formula; space group; system; theory; remark; result
PtFeHf2Sb2; I-42d, #122; calculated at 600 K; r²SCAN; -; "cubic forces at classical thermal displacements percent of harmonic 17; four phonon percent of heat carrying phonons scattering 5; tunnelling percent of conductivity 5"
YOF; Pnma; at 600 K; r²SCAN; -; "lattice thermal conductivity within one 100 nm grain (a) 3.1 W/(m K); lattice thermal conductivity within one 100 nm grain (b) 3.7 W/(m K); lattice thermal conductivity within one 100 nm grain (c) 3.4 W/(m K)"
CuMgP2O7; P-1; -; r²SCAN; -; "nearest neighbours (P–O) 1.50 Å; nearest neighbours (Cu–O) 1.94 Å; nearest neighbours (Mg–O) 2.02 Å"
Zn4Ag8Ca; I4/mmm, #139; -; r²SCAN; -; phonon energy below which half of the resistivity at 77 K lies 9.8 meV
Pt3Co; Pm-3m, #221; -; r²SCAN; -; "rms displacement along one axis at 0 K (Co) 0.042 Å; rms displacement along one axis at 0 K (Pt) 0.028 Å"
PtBaO3; P6_3mc, #186; -; r²SCAN; -; highest polar longitudinal frequency 628 cm-1
Sn2Cr3Se8; C2/m, #12; calculated at 600 K; r²SCAN; -; "cubic forces at classical thermal displacements percent of harmonic 29; four phonon percent of heat carrying phonons scattering 14; tunnelling percent of conductivity 14"
AgCd2GaSe2S2; Cm; -; r²SCAN; -; "rms displacement along one axis (S, 0 K) 5.5 pm; rms displacement along one axis (S, 300 K) 13.4 pm; rms displacement along one axis (Ga, 0 K) 4.7 pm; rms displacement along one axis (Ga, 300 K) 12.1 pm; rms displacement along one axis (Se, 0 K) 4.7 pm; rms displacement along one axis (Se, 300 K) 14.2 pm"
hexagonal TbO3H3; -; -; r²SCAN; -; "rms displacement along one axis at 298 K (Tb) 0.075 Å; rms displacement along one axis at 298 K (O) 0.095 Å; rms displacement along one axis at 298 K (H) 0.187 Å"
Ga3AsS3; Cm, #8; -; r2SCAN + spin-orbit coupling; -; "undoped Seebeck coefficient (best conducting, 900 K) -148 μV/K; undoped Seebeck coefficient (second, 900 K) -763 μV/K; undoped Seebeck coefficient (third, 900 K) -454 μV/K"
Na3POS3; Cmc2_1, #36; -; r²SCAN; -; formation energy -1.4 eV per atom
GaScSr2S5; Cmc2_1, #36; hole transport; r2SCAN + spin-orbit coupling; -; "highest power factor over relaxation time (300 K) 7.0 ×10¹⁰ W/(m K² s); highest power factor over relaxation time (600 K) 16 ×10¹⁰ W/(m K² s); highest power factor over relaxation time (900 K) 25 ×10¹⁰ W/(m K² s)"
MgPtB2O6; R-3, #148; -; r²SCAN; -; "mean phonon frequency (Mg) 310 cm-1; mean phonon frequency (Pt) 207 cm-1; mean phonon frequency (B) 901 cm-1; mean phonon frequency (O) 560 cm-1"
Ga4ZnAs4S; R3m, #160; -; HSE06 + spin-orbit coupling; -; undoped conductivity over relaxation time (900 K) 0.00087 ×10¹⁸ per Ω m s
Ca2(C2O4)Cl2·2H2O; C2/m, #12; hole transport; r2SCAN + spin-orbit coupling; The holes are so heavy that they may hop rather than move in bands, which the calculation assumes; "Seebeck coefficient at 300 K (doping 1e+18 per cm³) 777 μV/K; Seebeck coefficient at 300 K (doping 1e+19 per cm³) 579 μV/K; Seebeck coefficient at 300 K (doping 1e+20 per cm³) 381 μV/K; Seebeck coefficient at 300 K (doping 1e+21 per cm³) 184 μV/K"
Zr2ON2; P1, #1; -; r²SCAN; signs depend on the cell's orientation; "piezoelectric strain coefficient (d31) -0.4 pC/N; piezoelectric strain coefficient (d32) 0.4 pC/N; piezoelectric strain coefficient (d33) -0.1 pC/N; piezoelectric strain coefficient (d34) 0.8 pC/N; piezoelectric strain coefficient (d35) 0.7 pC/N; piezoelectric strain coefficient (d36) 0.3 pC/N"
CaP6N12H4; Cmce, #64; -; r²SCAN; -; "highest mode slope -5.0 cm-1/GPa; highest mode Gruneisen parameter -0.15; bulk modulus 102 GPa"
ZrSr2O4; Pbam, #55; calculated at 300 K; r²SCAN; -; "lattice thermal conductivity (a) 5.1 W/(m K); lattice thermal conductivity (b) 5.4 W/(m K); lattice thermal conductivity (c) 9.2 W/(m K)"
ordered Bi2Te1.5Se1.5; Cm, #8; hole transport; r2SCAN + spin-orbit coupling; The undoped crystal's own electrons and holes change the coefficient by 10 μV/K or more up to 10¹⁸ per cm³ at 300 K, up to 10¹⁹ at 600 K and up to 10²⁰ at 900 K, and the second set's often at heavier doping and lower temperature too. Those values, of which some even have their sign reversed, hang on the gap, and on giving electrons and holes the same relaxation time. r2SCAN usually makes a gap too narrow. HSE06 gives these bands a gap of 0.21 eV; "Seebeck coefficient at 600 K (doping 1e+18 per cm³) 9 μV/K; Seebeck coefficient at 600 K (doping 1e+19 per cm³) 178 μV/K; Seebeck coefficient at 600 K (doping 1e+20 per cm³) 212 μV/K; Seebeck coefficient at 600 K (doping 1e+21 per cm³) 60 μV/K"
La4SrON4; I4/m, #87; conduction-band electrons; r2SCAN + spin-orbit coupling; The undoped crystal's own electrons and holes change the coefficient by 10 μV/K or more up to 10¹⁸ per cm³ at 600 K and up to 10¹⁹ at 900 K, and the second set's often at heavier doping and lower temperature too. Those values hang on the gap, and on giving electrons and holes the same relaxation time. r2SCAN usually makes a gap too narrow. HSE06 gives these bands a gap of 1.31 eV; "Seebeck coefficient at 600 K (doping 1e+18 per cm³) -593 μV/K; Seebeck coefficient at 600 K (doping 1e+19 per cm³) -407 μV/K; Seebeck coefficient at 600 K (doping 1e+20 per cm³) -218 μV/K; Seebeck coefficient at 600 K (doping 1e+21 per cm³) -66 μV/K"
SnCr4S8; F-43m, #216; -; r²SCAN; -; "mean phonon frequency 244 cm-1; Debye temperature of the mean phonon frequency 469 K; widest phonon gap 10 cm-1; zero point energy 45.4 meV/atom; isochoric specific heat at 298 K 0.489 J/(g K)"
scheelite LuNbO4; I41/a; holes; r2SCAN + spin-orbit coupling; -; "Seebeck coefficient at 900 K (doping 1e+18 per cm³) 869 μV/K; Seebeck coefficient at 900 K (doping 1e+19 per cm³) 671 μV/K; Seebeck coefficient at 900 K (doping 1e+20 per cm³) 473 μV/K; Seebeck coefficient at 900 K (doping 1e+21 per cm³) 276 μV/K"
NiMgLa2O6; R-3, #148; -; r2SCAN+U; -; "electron Frohlich coupling 2.36; electron polaron binding 128 meV; electron polaron mass 2.1 m_e; hole Frohlich coupling 3.06; hole polaron binding 170 meV; hole polaron mass 4.8 m_e"
L12 Pt3Cr; -; -; r²SCAN; -; "mean on site force constant (Cr) 125 N/m; mean on site force constant (Pt) 187 N/m"